First-principles data

compound & symmetry & functional & computed energy gap [eV] \\
\hline
sodium hexafluoroantimonate (NaSbF$_{6}$) & Fm$\bar{3}$m, #225 & GW (G0W0@r²SCAN) & 11.08 \\